DFT results

Within RPBE on rescaled r2SCAN geometries, an unsupported 0.76-nm-thick nanosheet with (110) faces, made of NiSi2 (No. 225) (4 atomic layers) (remark: not checked against measurements) is found to have an E − E_bulk per atom at 0 K of 0.207 eV per atom and an excess energy normalized by the nominal surface area at 0 K of 0.94 J/m².

Within DFT-r2SCAN, a Ga atom (bonded to 4 O; 2.89 Å from the defect) at an O vacancy (charge +2; the missing O was bonded to 1 In, 1 Ga and 1 Zn; nearest metals Zn at 2.0 Å, In at 2.3 Å, Ga at 2.9 Å, Zn at 3.2 Å and Ga at 3.3 Å) in a-InGaZnO4 at a low density of 4.75 g/cm³ (remark: such values missed their lab check; a learned potential made the glass) is found to have a NQCC C_Q for Ga-71 of 25.3 MHz and an asymmetry parameter η of the electric field gradient tensor of 0.71.

Within LAK on r2SCAN geometries, an O atom (bonded to 1 In, 1 Ga and 1 Zn; 2.86 Å from the defect) at an O vacancy holding one H (charge -1; as H on metal; the missing O was bonded to 1 Ga and 3 Zn; nearest metals Ga at 1.7 Å, Zn at 2.0 Å, Zn at 2.7 Å, Zn at 3.1 Å and Zn at 3.2 Å) in amorphous 1:3:6 indium-gallium-zinc oxide (remark: such values missed their lab check; a learned potential made the glass; it may ionize in a larger cell; metals trap two of the electrons, and in HSE06 such forms are almost never as stable as charge +1) is found to have a ¹⁷O quadrupole coupling constant (C_Q) of 5.05 MHz.

perovskite BaTiO3 with 1 Ba vacancy and 1 O vacancy in 8 formula units (lowest arrangement found, stress-free, space group Cm, pseudocubic axes a ≤ b ≤ c, single domain at 0 K and fixed strain) was studied in DFT (LDA) (remark: the same calculation in r2SCAN+rVV10 missed its lab check; seems to include a switch that may be irreversible; the cell is polar, so this may be a frozen ferroelectric's response), where its differential permittivity along b averaged over fields from −1 to +1 MV/cm equals 178, its electric-field-induced polarisation at 1 MV/cm along the stiffer of +b and −b equals 7.05 μC/cm2, its energy storage density at 1 MV/cm along b, in the stiffer direction equals 3.03 J/cm³, its b-axis polarization induced by a 1 MV/cm field of the softer polarity equals 24.27 μC/cm2 and its b-axis energy storage density (ESD) at 1 MV/cm in the softer sense equals 11.25 J/cm³.